Calculated properties

Formula & Symmetry & System & Method & Remark & Surface energy [J/m²] \\
\hline
BaIr2P2 & P3221 & (10-11) surface & r²SCAN & may be polar & 1.18 \\
nickel(II) nitrate(010) surface & P2$_{1}$/c, monoclinic & - & r²SCAN+U & - & 0.36 \\
CrTi$_{2}$N$_{3}$ (chromium titanium nitride) & P4/nmm, tetragonal & (111) face & r²SCAN & - & 1.73 \\
V2AlC MAX phase & P63/mmc & (0001) surface & r²SCAN & - & 2.50 \\
HfMo2N4 & Pnnm & (100) surface & r²SCAN & - & 2.52 \\
Cs-Pb compound CsPb & I4$_{1}$/acd, tetragonal & (100) face & r²SCAN+rVV10 & perhaps lowered by a distortion & 0.26 \\
Y-Pt-Al compound YPtAl & Pnma, orthorhombic & (100) face & r²SCAN & - & 1.49 \\
CaIn$_{2}$Se$_{4}$ (calcium indium selenide) & Fddd, orthorhombic & (010) face & r²SCAN+rVV10 & - & 0.47 \\